DFT results

r2SCAN meta-GGA run on rhombohedral intermetallic PtCu₃Al (R3m, no. 160), neutral Pt-on-Al antisite defect, 35-atom supercell finished: density of states within about 0.4 eV of the Fermi level = 0.348 states/eV per atom
mBEEF run on trigonal platinum bismuth telluride Pt₂BiTe₃ (P3̄m1, no. 164) finished: density of states within about 0.4 eV of the Fermi level = 0.412 states/eV per atom
HSE06 hybrid DFT run on tetragonal intermetallic PtPd₉Bi₂ (P4/mmm, no. 123) finished: density of states within about 0.4 eV of the Fermi level = 0.551 states/eV per atom
r2SCAN+SOC run on monoclinic Ti₄Si₂CdSb₅ (Cm, no. 8), far configuration finished: density of states within about 0.4 eV of the Fermi level = 0.541 states/eV per atom
r2SCAN meta-GGA run on triclinic intermetallic Mg₄Pd₅Au₄ (P1̄, no. 2), Fe substitutional on Pd (next to 3 Au, 5 Mg and 4 Pd), substituted fraction x = 1/10 finished: density of states within about 0.4 eV of the Fermi level = 0.362 states/eV per atom, spin polarisation near the Fermi level = -13.69 %, net spin moment of the cell = 3.389 μB, largest spin moment on one atom = 3.329 μB
r2SCAN meta-GGA run on monoclinic Ti₅VC₃N₃ (Pm, no. 6) finished: density of states within about 0.4 eV of the Fermi level = 0.372 states/eV per atom
r2SCAN+SOC run on monoclinic hafnium tantalum tin sulfide HfTaSn₂S₈ (C2/m, no. 12), Sb substitutional on Sn, substituted fraction x = 1/4 finished: density of states within about 0.4 eV of the Fermi level = 0.298 states/eV per atom
GGA-PBEsol run on orthorhombic Cu₆BiSbTe₈ (Amm2, no. 38) finished: density of states within about 0.4 eV of the Fermi level = 0.465 states/eV per atom, energy of mixing from Cu3BiTe4 and Cu3SbTe4 in the I-42m structure = 0.663 meV/atom
GGA-PBEsol run on Fe6Ga2B (P31m) finished: density of states within about 0.4 eV of the Fermi level = 0.747 states/eV per atom, spin polarisation near the Fermi level = -31.42 %, largest spin moment on one atom = 2.314 μB
HSE06 hybrid DFT run on trigonal zirconium titanium niobium nitride ZrTi₄NbN₆ (P3m1, no. 156), neutral Zr-on-Ti antisite defect (site 1 of 4), 48-atom supercell (remark: doubtful: the cells may differ in a second way, such as a distortion that only some of them made, so their differences needn't come from the stated change) finished: density of states within about 0.4 eV of the Fermi level = 0.317 states/eV per atom
r2SCAN meta-GGA run on Ta₂BSe₂, S substitutional on Se in a sheet, substituted fraction x = 1/14 finished: density of states within about 0.4 eV of the Fermi level = 0.302 states/eV per atom
GGA-PBEsol run on tetragonal intermetallic LaScZn₂ (P4/mmm, no. 123), Hf substitutional on La, substituted fraction x = 1/8 finished: density of states within about 0.4 eV of the Fermi level = 0.923 states/eV per atom